At the r2SCAN meta-GGA level, BLi₂LuO₄ (No. 121) shows a mass density of 6.42 g/cm³, a formation energy with respect to competing phases of 97 meV/atom and a cohesive energy (E_coh) of 5.94 eV/atom.
According to DFT (PBE), AgNaO (No. 139) has a formation energy of -0.8 eV/atom.
According to HSE06 hybrid DFT, GeLi₆S (No. 141) has a calculated Eg of 1.3 eV.
According to HSE06 hybrid DFT, Ca₄CdMgP₄ (No. 8) has a magnetic moment of 0.0 μB per atom.
According to r2SCAN meta-GGA, NaAl(CO₃)(OH)₂ (No. 74) has a mass density of 2.45 g/cm³, a formation energy with respect to competing phases of -11 meV/atom and a cohesive energy (E_coh) of 5.09 eV/atom. When NaAl(CO3)(OH)2 (Imma) is measured, the density is 2.44 g/cm³ (dawsonite, specific gravity).
According to r2SCAN+rVV10, NiMnSe2 (Pmma) has a formation energy of -0.6 eV/atom.
According to the learned potential PET-OMat (on structures that it relaxed and DFT didn't), AsLa₅Sb₃ (No. 193) (ion: La, by: vacancy) has a lanthanum vacancy migration energy Em (machine-learning interatomic potential) of 1.09 eV and a La vacancy migration barrier for 3D diffusion (machine-learning potential) of 1.87 eV.
According to r2SCAN+rVV10, Hf₃S₃Se₂Te (No. 36) has an atomic volume of 26 A^3/atom.